First-principles data

According to GGA-PBE, a (001) thin film of Sr2MnO4 (about 12 Å thick, with Ba for the outermost Sr) has a magnetic moment per atom of 0.4 μB per atom.
According to Stillinger-Weber (force field), Cd3HgTe3S [Cm] has a transverse acoustic velocity vT in polycrystalline form of 1.829 km/s and an elastic Debye temperature θD of 192.8 K.
According to GGA-PBEsol, a 2D form of BiSbSeTe2 (remark: doubtful) has an electron affinity χ of 4.6 eV.
According to MACE-MPA-0 (machine-learned potential), the GeSiC (010) surface [Imm2] (5.1 Å film) has a specific surface energy of 1.3 J/m².